Simulation summary

NiSrP2O7 [P2_1/c] / r2SCAN+U / elastic constant (C44) 38.0 GPa / elastic constant (C55) 48.3 GPa / elastic constant (C66) 51.7 GPa / elastic constant (C15) -17.1 GPa / elastic constant (C25) -13.4 GPa / elastic constant (C35) -0.1 GPa
PdTi10Sb5 [I422] / r2SCAN meta-GGA / mean Bader charge (Ti) 0.99 e / mean Bader charge (Pd) -1.74 e / mean Bader charge (Sb) -1.63 e
melilite-type MnBa2Si2O7 / r2SCAN+U / magnetic moment 0.00 μB/atom
V2Mn4Ga3C3 [C2/c] / r2SCAN meta-GGA / electrons per atom (filled shells, Ga 4p) 2.3 / band centre from the Fermi level (filled shells, Ga 4p) -3.79 eV / electrons per atom (filled shells, C 2p) 3.4 / band centre from the Fermi level (filled shells, C 2p) -4.65 eV
W2EuTlO8 [C2/c] / r2SCAN shifted to the HSE06 gap / refractive index at long wavelengths 2.14 / electronic permittivity 4.59 / refractive index at 589 nm 2.22 / birefringence at long wavelengths 0.079 / birefringence at 589 nm 0.108 / onset of direct absorption at 1 per μm 2.77 eV
Ba6Nb2O11 [P1] / r2SCAN meta-GGA / distance to the next valence band 0.00 eV
TaHfMg2N4 [P2/m] / r2SCAN meta-GGA / colour CIELAB (L*) 41 / colour CIELAB (a*) -1 / colour CIELAB (b*) -20 / colour CIELAB (C*) 20
Cs3Tl3PbBr8 [R-3m] / r2SCAN+rVV10 / nearest neighbours (Pb–Br) 3.05 Å / nearest neighbours (Tl–Br) 3.32 Å / nearest neighbours (Cs–Br) 3.55 Å
SrLuSi4N7 [P63mc] / r2SCAN meta-GGA / mean Bader basin volume (Sr) 17.0 Å³ / mean Bader basin volume (Lu) 11.5 Å³ / mean Bader basin volume (Si) 3.3 Å³ / mean Bader basin volume (N) 15.5 Å³
Al2MgCa2Si3O12 [P-1] / r2SCAN meta-GGA / electron mass (at 18° from [111]) 0.44 m_e / electron mass (at 18° from [1−10]) 0.48 m_e / electron mass (at 10° from [10−1]) 0.49 m_e
AcLa2Tl3Se6 [C2/m] / r2SCAN+rVV10 / computed least direct gap 2.28 eV / computed band gap with spin-orbit coupling 1.90 eV
YMnW2O8 [P-1] / r2SCAN+U / magnetic moment 0.00 μB/atom
ordered SrBr1.6Cl0.4 [P4/n] / r2SCAN+rVV10 / volume 30.3 Å³/atom
NdNaP2S6 [P-1] / r2SCAN meta-GGA (remark: 4f levels left out) / computed band gap 2.93 eV
Ag2As2O7 [C2/m] / r2SCAN meta-GGA / gap slope with pressure -6.9 meV/GPa / computed gap slope with log volume 0.44 eV / computed least direct gap slope with log volume -0.06 eV / log moment slope with log volume 0.07 / hydrostatic bulk modulus 63.6 GPa
Au2SrGe [Cmcm] / r2SCAN meta-GGA / mean interband ε2 from 800 to 2500 nm 30